DFT results

[CHGNet 0.3.0 (machine-learned potential)] tetragonal CoNi2Si6 (#139): cell volume per atom = 13.0 A^3/atom